{"compound": "tetragonal Fe3 Ir4", "space_group": "I4/mmm", "method": "r2SCAN", "shear modulus [GPa]": 113, "Young's modulus [GPa]": 296}
{"compound": "cubic Be3 Fe1", "space_group": "Pm-3m", "method": "r2SCAN", "formation energy [eV per atom]": -0.16}
{"compound": "δ-TaN", "space_group": "Fm-3m", "system": "(100) surface", "method": "r2SCAN", "work function [eV]": 2.85, "lab value": "TaN (phase not stated): work function = 4.3 eV (film, approximate, gate metal)"}
{"compound": "orthorhombic Ni1 S1 Sc2", "space_group": "Cmcm", "method": "r2SCAN", "computed band gap [eV]": 0.00}
{"compound": "MgPd8", "space_group": "I4/mmm", "method": "r2SCAN", "volume [Å³ per atom]": 15.0}
{"compound": "NbNiAl", "space_group": "Amm2", "system": "(013) surface", "method": "r2SCAN", "surface energy [J/m²]": 2.45}
{"compound": "cubic Co6 Te1 Y12", "space_group": "Im-3", "system": "(100) facet", "method": "r2SCAN", "surface energy [J/m²]": 1.16}
{"compound": "Ag2I3Cl", "space_group": "P-1", "system": "(10-1) surface", "method": "r²SCAN+rVV10", "surface energy [J/m²]": 0.25}
{"compound": "orthorhombic O5 Ta2", "space_group": "Pnma", "method": "r2SCAN", "formation energy [eV per atom]": -3.02, "lab value": "O5 Ta2 (phase not stated): formation enthalpy = -2062 kJ/mol"}
{"compound": "cubic Al1 Hf2 Nb1", "space_group": "Fm-3m", "method": "r2SCAN", "formation energy [eV per atom]": -0.16}
{"compound": "orthorhombic Al1 Cd1 Cu1 S3", "space_group": "C2221", "method": "r2SCAN", "density [g/cm³]": 4.04, "energy above competing phases [meV/atom]": 21, "cohesive energy [eV/atom]": 3.80}
{"compound": "trigonal Cu1 Nb1 S4 Ta1", "space_group": "P3m1", "method": "r2SCAN", "volume [Å³ per atom]": 18.2}
{"compound": "Ni2TiO4", "space_group": "Fd-3m", "method": "PBEsol+DMFT at 600 K", "magnetic ions' share of the states at the poorer edge of the gap by DMFT, taken as 0 if there is no gap or a wide band sets it [%]": 4}
{"compound": "cubic Li2 Mg1 Si1", "space_group": "P-43m", "method": "HSE06", "computed least direct gap [eV]": 0.61}
{"compound": "monoclinic La2 Rh2 Sn1", "space_group": "C2/c", "system": "(11-3) facet", "method": "r2SCAN", "surface energy [J/m²]": 0.97}
{"compound": "rock-salt ScP", "method": "derived from the RPA on formation and cohesion (on r²SCAN's orbitals)", "formation energy of a compound per P atom by the RPA [eV]": -3.25}
{"compound": "hexagonal Si3 Ti3 V2", "space_group": "P63/mcm", "system": "(10-11) facet", "method": "r2SCAN", "work function [eV]": 3.73}
{"compound": "åkermanite-type Sr2CoSi2O7", "method": "the RPA on the spins' coupling (on r²SCAN+U's orbitals)", "remark": "too small to rank the orders", "lead of parallel spins by the RPA [meV per magnetic atom]": -1}
{"compound": "rhombohedral Fe6 Ge5 Li1", "space_group": "R-3m", "system": "(10-11) facet", "method": "r2SCAN", "surface energy [J/m²]": 1.30}
{"compound": "tetragonal ordered Cd0.2Zn0.8Se", "space_group": "I-4m2", "method": "r²SCAN+rVV10", "density [g/cm³]": 5.43, "energy above competing phases [meV/atom]": 9, "cohesive energy [eV/atom]": 2.96}
{"compound": "BaW2TeO9", "space_group": "P21", "method": "GW (G0W0@HSE06)", "computed band gap [eV]": 5.59}
{"compound": "triclinic Bi2 O5 S1", "space_group": "P1", "method": "HSE06", "computed least direct gap [eV]": 3.92}
{"compound": "LaRhPdGe2", "space_group": "P4/nmm", "system": "(001) surface", "method": "r2SCAN", "surface energy [J/m²]": 1.44}
{"compound": "monoclinic O6 Pb1 Ti2", "space_group": "C2/m", "method": "r2SCAN", "magnetic moment [μB per atom]": 0.00}